{"compound": "tetragonal Tl12NFBr8", "space_group": "P4/m, no. 83", "system": "+3% shear strain between [001] and [100]", "method": "PBE", "harmonic average of the effective mass of holes over crystal directions [mₑ]": 0.454, "E_strained − E_unstrained [meV atom⁻¹]": 0.601, "shear stress [GPa]": 0.172}
{"compound": "monoclinic Sc4InB2N7", "space_group": "Cm, no. 8", "system": "-0.5% biaxial strain in the (001) plane", "method": "PBE", "longest center-to-vertex distance in the B coordination polyhedron [angstrom]": 1.420, "strain perpendicular to the (001) plane [%]": 0.441}
{"compound": "tetragonal InLiO", "space_group": "P4/mmm, no. 123", "system": "+0.8% biaxial strain in the (110) plane", "method": "PET-MAD-S 1.6 (machine-learned potential)", "E_strained − E_unstrained [meV atom⁻¹]": 1.756, "direction-averaged in-plane stress σip (positive for tension) [GPa]": 2.507}
{"compound": "monoclinic ZrGe3O8", "space_group": "C2/m, no. 12", "system": "at 6 GPa", "method": "PBE", "harmonic average of the effective mass of holes over crystal directions [mₑ]": 1.548}